Calculated properties

gaseous NHSiMe3, name: trimethylsilylaminyl radical by ωB97X-D3(BJ) → Hirshfeld spin population on the NH group 0.87